According to HSE, YMoGe (space group P4/nmm) has a density of states within about 0.2 eV of the Fermi level of 0.437 states/eV per atom, a spin polarisation near the Fermi level of -43.81 % and a largest spin moment on one atom of 0.197 μB.
According to MS2, Nb₂IrCu (space group P4/mmm) has a density of states within about 0.2 eV of the Fermi level of 0.946 states/eV per atom.